1. Ir2TaZrSi2 (Pmn2_1), (100) facet, 7.8 Å film: DFT-r2SCAN electronic density of states near the Fermi level (within about 0.2 eV) 0.620 states/eV per atom
2. Ni2GeSi (Pmm2): DFT (LDA) electronic density of states near the Fermi level (within about 0.2 eV) 0.313 states/eV per atom, Fermi velocity averaged over the Fermi surface 5.793 10⁵ m/s
3. MoWS2Te2 (Pm), two-dimensional structure, 2 layers: PBE+D3(BJ) electronic density of states near the Fermi level (within about 0.2 eV) 0.346 states/eV per atom
4. AlB2-type yttrium disilicide, (11-20) facet, 6.1 Å film: WC electronic density of states near the Fermi level (within about 0.2 eV) 0.376 states/eV per atom
5. NbScC2 (R-3m): DFT-PBEsol electronic density of states near the Fermi level (within about 0.2 eV) 0.161 states/eV per atom, Fermi velocity averaged over the Fermi surface 5.358 10⁵ m/s
6. Cs4NF (C2/m): DFT-PBE (remark: doubtful) electronic density of states near the Fermi level (within about 0.2 eV) 0.664 states/eV per atom
7. ReMoSe4 (Cm), two-dimensional structure, 1 layer: DFT-r2SCAN electronic density of states near the Fermi level (within about 0.2 eV) 0.408 states/eV per atom
8. HfZr3N4 (Imm2), (100) surface, 7.9 Å film: DFT-r2SCAN electronic density of states near the Fermi level (within about 0.2 eV) 0.504 states/eV per atom
9. BiPb (P4/mmm), (110) facet, 7.5 Å film: DFT-PBE (remark: doubtful: the k-mesh, or the interpolation on it, may be too coarse) electronic density of states near the Fermi level (within about 0.2 eV) 0.572 states/eV per atom
10. NiPtV (Pmmm), (110) facet, 6.4 Å film: DFT-r2SCAN electronic density of states near the Fermi level (within about 0.2 eV) 0.716 states/eV per atom
11. SrCaPBr, (110) film, about 9 Å thick (on the ordered crystal's own axes), with Zn for the outermost Ca: DFT-PBEsol electronic density of states near the Fermi level (within about 0.2 eV) 0.531 states/eV per atom
12. Ti3CN2 (I4/mmm), (001) facet, 19.1 Å film: DFT-r2SCAN electronic density of states near the Fermi level (within about 0.2 eV) 0.338 states/eV per atom
13. MoTiN2 (P-3m1), (10-10) facet, 4.9 Å film: DFT-PBE electronic density of states near the Fermi level (within about 0.2 eV) 0.531 states/eV per atom
14. ZrHf3N4 (Imm2), (100) facet, 6.3 Å film: DFT-r2SCAN electronic density of states near the Fermi level (within about 0.2 eV) 0.511 states/eV per atom
15. FeB-type NiY, (010) facet, 8.1 Å film: DFT-PBEsol electronic density of states near the Fermi level (within about 0.2 eV) 0.749 states/eV per atom
16. Mn2SbPSe6 (R3), two-dimensional structure, 2 layers: rVV10 electronic density of states near the Fermi level (within about 0.2 eV) 0.377 states/eV per atom, DOS spin polarization near EF 90.13 %, maximum site-projected spin moment 3.754 μ_B